{"formula": "adsorbate-free Cu (100) facet", "case": "C atom (in C2H6N; bonded to 3 H and N; one of 2 alike) of the adsorbed product of the step Ti(NMe2)4 → Ti(NMe2)3* + NMe2*, adsorbed at an areal density of 0.99/nm²", "xc": "PBEsol ΔSCF on r2SCAN+rVV10 geometries", "remark": "its lab check passed, but had no case like this; the product may have lower forms", "C 1s binding energy (referenced to the Fermi level, calibrated to one measured line) [eV]": 285.16}
{"formula": "(111) surface of iridium with 25% of its fcc hollows occupied by oxygen in a 2×2 superstructure", "case": "C atom (bonded to H and C, and to 2 Ir of the surface) of intact adsorbed C2H2, adsorbed at an areal density of 0.98/nm²", "xc": "RPBE ΔSCF on r2SCAN+rVV10 geometries", "remark": "a bond of the surface opens", "C 1s binding energy (referenced to the Fermi level, calibrated to one measured line) [eV]": 283.46}